Simulation summary

Within r2SCAN+U, F$_{11}$OV$_{4}$ [P$\bar{1}$, triclinic] is found to have a magnetization of 0.41 T.